DFT results

At the r2SCAN+rVV10 level, Si dangling bond back-bonded to two Si and one O near the HfO₂/Si(001) interface (0.4 Å into the Si from interface 1, the upper (001) face of Si against HfO2, total charge 0, reaction: Si-H + HF → Si-F + H2) (remark: one path at one site in one model; not checked against measurements) shows a reactant-state energy measured from the neutral passivated site and a gas-phase HF molecule at infinite separation of -0.17 eV, an E(TS) w.r.t. isolated passivated site (q = 0) + gas-phase HF of 0.46 eV, an EFS relative to isolated neutral passivated site + HF(g) of -1.18 eV and a reaction energy at infinite separation of reactants and products of -1.34 eV.